First-principles data

formula	symmetry	case	method	result
ScTi$_{2}$N$_{3}$ (scandium titanium nitride)	Immm	V$_{\mathrm{N}}^{×}$ center, nitrogen-rich environment	DFT (r2SCAN)	formation energy 3.4 eV
Fe$_{3}$Ni$_{4}$Al intermetallic	I4/mmm	transition: Curie	r²SCAN linear response	T$_{C}$^MFA (linear response) 1619 K; θ$_{CW}$ (linear response) 1552 K; energy width of the spin-wave dispersion from a linear-response (LR) calculation 412 meV; linear-response spin-wave stiffness constant 514 meV Å²